First-principles data

At the r2SCAN meta-GGA level, SrNiZn2Ga (space group Imm2) shows a 4p-projected electron count per Ga site in the occupied bands of 3.2 and a normalized first moment of the occupied Ga 4p projected density of states about E_F of -2.35 eV.
At the r2SCAN meta-GGA level, GdPd2Si (space group Pnma) shows a magnetisation μ_0M of 1.18 T and a spin polarization ratio at the Fermi level of 23 %.
At the HSE06 hybrid DFT level, K2PuF7 (space group C2/c) shows a calculated bandgap energy of 3.21 eV.
At the r2SCAN+rVV10 level, CaHfSb2 (space group R3m) shows a real part of the dielectric constant at a wavelength of 633 nm of 4.7 and an imaginary part of the dielectric function at 633 nm of 8.3.
According to r2SCAN meta-GGA, TiCoNi2 (space group P4/mmm) has a worst-axis resistivity scaling figure of merit ρ_0 × λ of 24.8 ×10⁻¹⁶ Ω m² and a degree of spin polarization of the current of -20 %.
According to r2SCAN+rVV10, Ni2InTe3 (space group P-3m1) has a 3d-projected electron count per Ni site in the occupied bands of 8.9, a normalized first moment of the occupied Ni 3d projected density of states about E_F of -2.43 eV, a 5s-projected electron count per In site in the occupied bands of 1.6, a normalized first moment of the occupied In 5s projected density of states about E_F of -4.93 eV, a 5p-projected electron count per In site in the occupied bands of 1.7 and a 5s-projected electron count per Te site in the occupied bands of 1.8.
At the r2SCAN shifted to the HSE06 gap level, NaLi6IrO6 (space group C2/m) shows a refractive index in the long-wavelength limit of 2.14, an ε_inf of 4.59, a zero-frequency electronic birefringence Δn(0) of 0.202, a 589 nm birefringence of 2.620, a direct optical absorption onset E_onset at 1 μm⁻¹ of 1.74 eV and a calculated E_onset − E_g of 0.01 eV.
At the r2SCAN meta-GGA level, CsRb2K3F6 (space group C2/m) shows a 2p-projected electron count per F site in the occupied bands of 5.8 and an occupied F 2p band centre relative to the VBM of -0.42 eV.
According to r2SCAN shifted to the HSE06 gap, thulium(III) sulfide (space group P21/m) has a refractive index in the long-wavelength limit of 2.50, an ε_inf of 6.25, a 589 nm refractive index of 2.66, a zero-frequency electronic birefringence Δn(0) of 0.027, a 589 nm birefringence of 0.036 and a direct optical absorption onset E_onset at 1 μm⁻¹ of 2.60 eV.
At the r2SCAN+rVV10 level, La7BiBr12 (space group R-3m) shows a partial DOS of La 5d states at E_F per eV and La atom of 0.49, a partial DOS of La 4f states at E_F per eV and La atom of 0.14, a partial DOS of Bi 6s states at E_F per eV and Bi atom of 0.015, a partial DOS of Bi 6p states at E_F per eV and Bi atom of 0.089 and a partial DOS of Br 4p states at E_F per eV and Br atom of 0.017.
At the r2SCAN meta-GGA level, Sc2N (space group R-3m) shows an average interband dielectric loss factor ε″ over the 800–2500 nm band of 21.
At the r2SCAN meta-GGA level, Sr4PdCu3 (space group Pmm2) shows a bare Drude plasma energy of 3.62 eV, a lowest principal unscreened plasma frequency of 2.52 eV, a lowest-energy plasmon of 6.43 eV, a localised surface plasmon Q factor (−ε_1/ε_2) for 633 nm light of 0.59, a solar-weighted absorptance of an optically thick sample of 42 % and a luminous transmittance of a 10 nm thick film of 44 %.
According to HSE06 hybrid DFT, Sr2CuFeO3S (space group P4/nmm) has an electron effective mass m* of 21.00 m_0.
According to r2SCAN meta-GGA, Zr3Co2PtAl3 (space group P-62m) has a partial DOS of Zr 4d states at E_F per eV and Zr atom of 0.60, a partial DOS of Co 3d states at E_F per eV and Co atom of 0.50, a partial DOS of Pt 5d states at E_F per eV and Pt atom of 0.17 and a partial DOS of Al 3p states at E_F per eV and Al atom of 0.35.
At the r2SCAN meta-GGA level, BaSrSn6 (space group P-6m2) shows a Drude plasma frequency of 5.28 eV, an rms Fermi velocity ⟨v_F²⟩^(1/2) of 9.61 ×10⁵ m/s, a bulk resistivity × electron mean free path of 18.4 ×10⁻¹⁶ Ω m², a lowest plasma frequency ω_p of 2.84 eV, a maximum plasma frequency of 8.22 eV and a figure of merit ρλ along the optimal transport axis of 8.28 ×10⁻¹⁶ Ω m².
According to r2SCAN+rVV10, CsNpGe2Br8 (space group R-3) has a cell volume per atom of 35.3 A^3/atom.
According to r2SCAN+U, RbNpV2O8 (space group C2/m) has an E_form of -2.62 eV/atom.
According to r2SCAN meta-GGA, LaAuAs (space group P3m1) has a shear elastic modulus of 46.4 GPa, a modulus of elasticity of 118 GPa, a Poisson coefficient of 0.27, a calculated density of 9.45 g cm⁻³, a bulk modulus (K) of 83.9 GPa and a universal anisotropy factor A_U of 0.60.
According to r2SCAN meta-GGA, Ag7PdF12 (space group R-3) has a Pd local moment of -0.03 Bohr magnetons.
According to r2SCAN meta-GGA, Ca3NiGa2 (space group Pnma) has a cell volume per atom of 25.1 A^3/atom.
According to r2SCAN with spin–orbit coupling, MgFeRhPt (space group F-43m) has a spin part of the magnetisation of 0.89 T.
According to r2SCAN meta-GGA, Ba2Pd5Sb (space group I4mm) has a mean net atomic charge of Ba from Bader analysis of 1.31 e, a mean net atomic charge of Pd from Bader analysis of -0.53 e and a mean net atomic charge of Sb from Bader analysis of 0.06 e.
According to r2SCAN meta-GGA, BaV(BF4)F6 (space group Pnma) has an electron effective mass m* of 50.00 m_0.
At the r2SCAN meta-GGA level, TlCu2F4 (space group C2/c) shows a closest Cu–F contact distance of 1.96 angstrom and a closest Tl–F contact distance of 2.81 angstrom.